First-principles data

DFT (r2SCAN) gives Sr2PdF6 (space group Cmce) (at 300 K) a lattice thermal conductivity of 3.4 W/(m K), an isotopically pure lattice thermal conductivity of 3.4 W/(m K), a lattice thermal conductivity in 100 nm grains of 2.4 W/(m K), a lattice thermal diffusivity of 1.4 mm²/s, an isochoric heat capacity of 2.35 MJ/(m³ K) and a heat capacity weighted anharmonic linewidth percent of frequency of 3.7.
r2SCAN+rVV10 predicts that YPaSe4 (space group C2/m) (at 600 K) has a lattice thermal conductivity of 3.0 W/(m K), an isotopically pure lattice thermal conductivity of 3.0 W/(m K), a lattice thermal conductivity in 100 nm grains of 2.1 W/(m K), a lattice thermal diffusivity of 2.2 mm²/s, an isochoric heat capacity of 1.36 MJ/(m³ K) and a heat capacity weighted anharmonic linewidth percent of frequency of 2.5.
r2SCAN+rVV10 predicts that pilsenite (Bi₄Te₃) (at 300 K) (remark: Its ground state's k-mesh showed a gap that its calculated bands lack, so these runs had an insulator's smearing and k-points, and their numbers may be far off; metallic, and in good metals electrons carry most of the heat; the lattice part leaves out scattering by electrons, so may be too high) has a lattice thermal conductivity of 1.7 W/(m K), an isotopically pure lattice thermal conductivity of 1.7 W/(m K), a lattice thermal conductivity in 100 nm grains of 1.3 W/(m K), a lattice thermal diffusivity of 1.4 mm²/s, an isochoric heat capacity of 1.18 MJ/(m³ K) and a heat capacity weighted anharmonic linewidth percent of frequency of 1.7.
DFT (r2SCAN) gives Nb₃AgO₈ (space group Ibam) (at 300 K) a lattice thermal conductivity of 2.1 W/(m K), an isotopically pure lattice thermal conductivity of 2.1 W/(m K), a lattice thermal conductivity in 100 nm grains of 2.0 W/(m K), a lattice thermal diffusivity of 0.76 mm²/s, an isochoric heat capacity of 2.81 MJ/(m³ K) and a heat capacity weighted anharmonic linewidth percent of frequency of 5.2.